At the DFT-r2SCAN level, Ce2VO2Se2 (No. 12) shows an electrons per atom (filled shells, Ce 5d) of 1.3, a band centre from the valence band top (filled shells, Ce 5d) of -4.77 eV, an electrons per atom (filled shells, Ce 4f) of 1.2, a band centre from the valence band top (filled shells, Ce 4f) of -0.42 eV, an electrons per atom (filled shells, V 3d) of 3.6 and a band centre from the valence band top (filled shells, V 3d) of -1.44 eV. At the DFT-r2SCAN level, ScCoZn2 (No. 63) shows an electrons per atom (filled shells, Sc 3d) of 2.2, a band centre from the Fermi level (filled shells, Sc 3d) of -1.99 eV, an electrons per atom (filled shells, Co 3d) of 8.1, a band centre from the Fermi level (filled shells, Co 3d) of -1.92 eV, an electrons per atom (filled shells, Zn 3d) of 10 and a band centre from the Fermi level (filled shells, Zn 3d) of -7.34 eV. At the DFT-r2SCAN level, P2Te2O9 (No. 9) shows an electrons per atom (filled shells, P 3p) of 1.0, a band centre from the valence band top (filled shells, P 3p) of -5.44 eV, an electrons per atom (filled shells, Te 5s) of 1.6, a band centre from the valence band top (filled shells, Te 5s) of -8.22 eV, an electrons per atom (filled shells, Te 5p) of 1.8 and a band centre from the valence band top (filled shells, Te 5p) of -5.36 eV. At the DFT-r2SCAN level, Mg4RhCu3 (No. 123) shows an electrons per atom (filled shells, Rh 4d) of 9.0, a band centre from the Fermi level (filled shells, Rh 4d) of -2.17 eV, an electrons per atom (filled shells, Cu 3d) of 9.9 and a band centre from the Fermi level (filled shells, Cu 3d) of -3.18 eV. At the DFT-r2SCAN level, HfTiCSe (P-3m1) shows an electrons per atom (filled shells, Hf 5d) of 3.0, an electrons per atom (filled shells, Ti 3d) of 2.8, a band centre from the Fermi level (filled shells, Ti 3d) of -2.77 eV, an electrons per atom (filled shells, C 2p) of 3.4, a band centre from the Fermi level (filled shells, C 2p) of -3.71 eV and an electrons per atom (filled shells, Se 4p) of 4.6. At the DFT-r2SCAN level, Np3Se5 (Pnma) shows an electrons per atom (filled shells, Np 6d) of 2.0, an electrons per atom (filled shells, Np 5f) of 4.1, a band centre from the valence band top (filled shells, Np 5f) of -0.82 eV, an electrons per atom (filled shells, Se 4p) of 4.4 and a band centre from the valence band top (filled shells, Se 4p) of -2.75 eV. At the DFT-r2SCAN level, LaAg2SnGe (No. 107) shows an electrons per atom (filled shells, Ge 4p) of 3.1 and a band centre from the Fermi level (filled shells, Ge 4p) of -2.98 eV. According to r2SCAN+rVV10, HgFeCl14 (No. 5) has an electrons per atom (filled shells, Hg 5d) of 9.9, a band centre from the valence band top (filled shells, Hg 5d) of -5.75 eV, an electrons per atom (filled shells, Fe 3d) of 6.0, a band centre from the valence band top (filled shells, Fe 3d) of -3.81 eV, an electrons per atom (filled shells, Cl 3p) of 5.2 and a band centre from the valence band top (filled shells, Cl 3p) of -2.12 eV. According to DFT-r2SCAN, Pd8GaSb2 (No. 71) has an electrons per atom (filled shells, Pd 4d) of 9.4, a band centre from the Fermi level (filled shells, Pd 4d) of -3.10 eV, an electrons per atom (filled shells, Ga 4s) of 1.2, a band centre from the Fermi level (filled shells, Ga 4s) of -7.02 eV, an electrons per atom (filled shells, Ga 4p) of 2.1 and a band centre from the Fermi level (filled shells, Ga 4p) of -3.86 eV. According to DFT-r2SCAN, cubic KClO4 (F-43m) has an electrons per atom (filled shells, K 3p) of 6.0, a band centre from the valence band top (filled shells, K 3p) of -11.26 eV, an electrons per atom (filled shells, Cl 3p) of 1.4, a band centre from the valence band top (filled shells, Cl 3p) of -7.04 eV, an electrons per atom (filled shells, O 2p) of 4.7 and a band centre from the valence band top (filled shells, O 2p) of -2.62 eV. According to DFT-r2SCAN, La2Ni3InSi4 (No. 115) has an electrons per atom (filled shells, La 5d) of 2.4, a band centre from the Fermi level (filled shells, La 5d) of -2.94 eV, an electrons per atom (filled shells, La 4f) of 0.2, a band centre from the Fermi level (filled shells, La 4f) of -1.97 eV, an electrons per atom (filled shells, Ni 3d) of 8.9 and a band centre from the Fermi level (filled shells, Ni 3d) of -2.14 eV. At the DFT-r2SCAN level, Sc2RhPtIn4 (No. 38) shows an electrons per atom (filled shells, In 5s) of 1.1, a band centre from the Fermi level (filled shells, In 5s) of -6.21 eV, an electrons per atom (filled shells, In 5p) of 2.3 and a band centre from the Fermi level (filled shells, In 5p) of -3.18 eV.